With PBEsol, we obtain for orthorhombic In7N2PAs4 in Imm2 a shear modulus (Hill average) of 28.52 GPa, a Young's modulus (Hill average) of 75.49 GPa, a Poisson's ratio (Hill average) of 0.323 and a Vickers hardness (empirical estimate) of 4.307 GPa.

Calculations on the (110) surface of La2IrPd in Fm-3m (5.0 Å film) with HSE06 yield a density of states within about 0.2 eV of the Fermi level of 0.491 states/eV per atom.

As measured, Co0.5Ni0.5 (alloy, fcc, Fm-3m) has a saturation moment per atom of 1.173 μB (298 K). With vdW-DF2, we obtain for hexagonal CoNi in P-6m2 a magnetic moment of 1.14 μB per atom.

Calculations on the (11-20) surface of trigonal CsNa5Bi2 in P3m1 (8.2 Å film) with r2SCAN yield an ionization energy of 2.94 eV.

With PBEsol, we obtain for the (101) surface of tetragonal TiRu5Si4 in P4/mmm (11.5 Å film) a density of states within about 0.2 eV of the Fermi level of 0.415 states/eV per atom.

Calculations on trigonal CsInBiH in P3m1 with HSE06 yield a lattice constant a of 4.785 Å, a lattice constant c of 6.827 Å, a density of 5.614 g/cm³, a mean distance to the nearest neighbour of 2.389 Å and a shortest distance between two atoms of 1.829 Å.

With PBEsol, we obtain for the (11-20) surface of hexagonal Ir3Co in P-6m2 (8.1 Å film) a work function of 4.99 eV.

Calculations on As incorporated on the Se sublattice in a sheet of Bi2S2Se (1 in 7) with r2SCAN yield a substitution energy of 1.97 eV.

With HSE06, we obtain for Cd incorporated on the In sublattice (site 5 of 5) in monoclinic In5Ga2P4As3 in Cm (1 in 10) a calculated widest gap near the Fermi level of 0.931 eV and a calculated gap between filled and empty levels of 0.000 eV.

With HSE06, we obtain for the (11-20) surface of rhombohedral InCrO2 in R-3m (9.0 Å film) a magnetic moment of 0.75 μB per atom.

With SCAN+rVV10, we obtain for the (100) surface of tetragonal FrNa2AsS4 in I-42m (14.4 Å film) (remark: doubtful: it includes the strain energy of another functional's geometry) a surface energy of 0.34 J/m².

Calculations on Ge substituting for Sb in RbSbF3Br in P-1 (1 in 6) with HSE06 yield a calculated widest gap near the Fermi level of 2.320 eV, a calculated gap between filled and empty levels of 1.765 eV and a net spin moment of the cell of 1 μB.

With PBEsol, we obtain for rhombohedral LaY4 in R-3m a density of states within about 0.2 eV of the Fermi level of 1.433 states/eV per atom, a shear modulus (Hill average) of 24.19 GPa, a Young's modulus (Hill average) of 60.21 GPa, an elastic constant C11 of 77.96 GPa, an elastic constant C12 of 22.11 GPa and an elastic constant C13 of 18.03 GPa.

With HSE06, we obtain for a neutral Ga vacancy (next to 7 Rh and 1 Ru) in RuRh2Ga3 in P-3m1 (36-atom cell) (remark: doubtful) a density of states within about 0.4 eV of the Fermi level of 0.246 states/eV per atom.

With PBEsol, we obtain for orthorhombic YCoIr4 in Cmmm a formation energy of -0.24 eV per atom.

Calculations on the (100) surface of tetragonal Ta3Mo5 in I4mm (4.5 Å film) with r2SCAN yield a surface energy of 2.96 J/m².